compound & symmetry & method & result \\
\hline
intermetallic Sc4Mg3Pt & P4/mmm & r²SCAN & unscreened plasma energy of free electrons 3.34 eV; least unscreened plasma energy over polarisations 3.15 eV; lowest plasmon 12.01 eV; plasmonic quality −ε1/ε2 at 633 nm 0.26; sunlight absorbed by an opaque piece 42 %; daylight through a 10 nm film 33 % \\
VCo2Zn & P4/mmm & r²SCAN & magnetic moment 0.00 μB per atom \\
Ba2WN3 (barium tungsten nitride) & P-1 & r²SCAN & energy above hull 1 meV/atom; cohesive energy 5.47 eV/atom; density 7.02 g/cm³; formation energy with spin-orbit coupling -1.056 eV/atom \\
Au2SiTe3 & Imm2 & r²SCAN+rVV10 & states at the Fermi level per eV per atom of its element (Au 5d) 0.099; states at the Fermi level per eV per atom of its element (Si 3p) 0.099; states at the Fermi level per eV per atom of its element (Te 5s) 0.009; states at the Fermi level per eV per atom of its element (Te 5p) 0.20 \\
Ba2CaRuO6 & Fm-3m & r²SCAN & magnetisation 0.16 T; spin polarisation at Fermi level 100 % \\
intermetallic ScRh4Sn2 & R-3m & r²SCAN & wavelength (dip in reflectance) 480 nm; reflectance (dip in reflectance) 41 % \\
intermetallic MnCoNi2 & P4/mmm & r²SCAN & field gradient Vzz (Mn) 0.40 ×10²¹ V/m²; field gradient's asymmetry (Mn) 0.00; quadrupole coupling size (Mn) 3.19 MHz; highest NQR line (Mn) 0.958 MHz; field gradient Vzz (Co) 7.70 ×10²¹ V/m²; field gradient's asymmetry (Co) 0.00 \\
C11H19Cl2FeN2PS & P-1 & r²SCAN+rVV10 & formation energy -0.24 eV per atom \\
CaMnO2 (calcium manganese oxide) & P21/m & r²SCAN+U & mean Bader basin volume (Ca) 11.0 Å³; mean Bader basin volume (Mn) 10.3 Å³; mean Bader basin volume (O) 13.9 Å³ \\
intermetallic ZrNiCu & Cmcm & r²SCAN & states at the Fermi level per eV per atom of its element (Zr 4d) 0.72; states at the Fermi level per eV per atom of its element (Ni 3d) 0.32; states at the Fermi level per eV per atom of its element (Cu 3d) 0.13 \\
Co5ZnGe3 (cobalt zinc germanide) & P63/mcm & r²SCAN & states at the Fermi level per eV per atom of its element (Co 3d) 0.63; states at the Fermi level per eV per atom of its element (Zn 3d) 0.004; states at the Fermi level per eV per atom of its element (Ge 4s) 0.021; states at the Fermi level per eV per atom of its element (Ge 4p) 0.14 \\
intermetallic YAu7Zn5 & Imm2 & r²SCAN & interband ε2 (0.5 eV) 131; interband ε2 (0.75 eV) 90; interband ε2 (1 eV) 56; interband ε2 (1.25 eV) 36; interband ε2 (1.5 eV) 31; interband ε2 (2 eV) 16 \\
C4H2ClF6N3O & P-1 & r²SCAN+rVV10 & nearest neighbours (H–O) 0.99 Å; nearest neighbours (H–N) 1.02 Å; nearest neighbours (C–N) 1.27 Å; nearest neighbours (C–F) 1.33 Å; nearest neighbours (C–Cl) 1.72 Å \\
MgRhAsO6 & P-31c & r²SCAN & elastic constant (C11) 340 GPa; elastic constant (C12) 134 GPa; elastic constant (C13) 74.9 GPa; elastic constant (C33) 163 GPa; elastic constant (C44) 63.0 GPa; elastic constant (C15) -3.0 GPa \\
intermetallic VIr & Cmcm & r²SCAN & elastic constant (C44) 180 GPa; elastic constant (C55) 139 GPa; elastic constant (C66) 170 GPa \\
intermetallic Sc3AuGa3 & Imm2 & r²SCAN & mean Bader basin volume (Sc) 12.4 Å³; mean Bader basin volume (Au) 26.0 Å³; mean Bader basin volume (Ga) 23.2 Å³ \\
Hf2NbGe2 (hafnium niobium germanide) & P4/mbm & r²SCAN & states at the Fermi level 0.36 per eV per atom \\
Ni3VTe2S2 & Cmm2 & r²SCAN & magnetisation 0.15 T; spin polarisation at Fermi level -10 % \\
BaCaLa2Se4 & P2/m & r²SCAN+rVV10 & reflectance (450 nm) 11 %; reflectance (550 nm) 9 %; reflectance (633 nm) 13 %; reflectance (650 nm) 13 % \\
MgGa5 & Cmmm & r²SCAN & interband ε2 (3 eV) 6.1; interband ε2 (5 eV) 1.2 \\
Ti2Pd3Cu3 & R32 & r²SCAN & states at the Fermi level per eV per atom of its element (Ti 3d) 0.99; states at the Fermi level per eV per atom of its element (Pd 4d) 0.22; states at the Fermi level per eV per atom of its element (Cu 3d) 0.096 \\
Sr2Mg4GaSn3 & P-4m2 & r²SCAN & states at the Fermi level 0.32 per eV per atom \\
intermetallic MgPd4Pt3 & C2/m & r²SCAN & mean Bader charge (Mg) 1.63 e; mean Bader charge (Pd) -0.14 e; mean Bader charge (Pt) -0.36 e \\
Ba3Ge2As4 & C2/c & r²SCAN+rVV10 & electrons per atom (filled shells, Ba 5p) 6.0; band centre from the valence band top (filled shells, Ba 5p) -13.24 eV; electrons per atom (filled shells, Ge 4s) 1.4; band centre from the valence band top (filled shells, Ge 4s) -8.91 eV; electrons per atom (filled shells, Ge 4p) 2.5; electrons per atom (filled shells, As 4s) 1.7 \\